Simulation summary

gaseous SiF3(NH2), name: aminotrifluorosilane by PBE0-D3(BJ)//ωB97X-D3(BJ) (remark: not checked against measurements; the ion is at best metastable; a dipole-bound anion wouldn't show in this basis) => EA_ad -0.70 eV
gaseous SnMe3(Me-amd), name: (N,N'-dimethylacetamidinato)trimethyltin by ωB97M-V//ωB97X-D3(BJ) (remark: not checked against measurements; the ion is at best metastable) => adiabatic electron affinity including structural rearrangement of the anion -0.42 eV, VDE of the rearranged anion 1.56 eV
gaseous Hf(NEtMe)3, name: tris(ethylmethylamido)hafnium by PBE0-D3(BJ)//ωB97X-D3(BJ) (remark: not checked against measurements; more diffuse functions might bind the anion more) => EA_ad 0.03 eV, vertical detachment energy of the anion 0.13 eV
gaseous NbF2Cl2, name: dichlorodifluoroniobium by PBE0-D3(BJ)//ωB97X-D3(BJ) (remark: not checked against measurements; a ground state's spin is unsure) => EA_ad 1.88 eV, vertical detachment energy of the anion 2.54 eV
gaseous GeEt3Cl, name: chlorotriethylgermane by ωB97M-V//ωB97X-D3(BJ) (remark: not checked against measurements; the ion is at best metastable; a dipole-bound anion wouldn't show in this basis) => EA_ad -0.32 eV
gaseous BH(SiMe3), name: hydrido(trimethylsilyl)boron by ωB97M-V//ωB97X-D3(BJ) (remark: not checked against measurements) => EA_ad 0.86 eV
gaseous InH3(NHMe2), name: (dimethylamine)trihydridoindium by PBE0-D3(BJ)//ωB97X-D3(BJ) (remark: not checked against measurements; the ion is at best metastable; a dipole-bound anion wouldn't show in this basis) => AEA (anion consists of loosely bound fragments) -0.01 eV
gaseous SiCl(NEt2), name: chloro(diethylamido)silicon by ωB97M-V//ωB97X-D3(BJ) (remark: not checked against measurements) => EA_ad 0.12 eV
gaseous Ni(OH), name: hydroxonickel by PBE0-D3(BJ)//ωB97X-D3(BJ) (remark: not checked against measurements; a ground state's spin is unsure) => EA_ad 1.09 eV, vertical detachment energy of the anion 1.17 eV
gaseous SnH3Ph, name: trihydrido(phenyl)tin by ωB97M-V//ωB97X-D3(BJ) (remark: not checked against measurements; the ion is at best metastable) => EA_ad -0.31 eV, vertical detachment energy of the anion 1.24 eV
gaseous AuMe3(PMe3), name: trimethyl(trimethylphosphine)gold by PBE0-D3(BJ)//ωB97X-D3(BJ) (remark: not checked against measurements; the ion is at best metastable; a dipole-bound anion wouldn't show in this basis) => AEA (anion consists of loosely bound fragments) -0.24 eV
gaseous SiH3SiH2N(CH(CH3)2)CHCH3 by ωB97M-V//ωB97X-D3(BJ) (remark: not checked against measurements) => adiabatic electron affinity including structural rearrangement of the anion 1.31 eV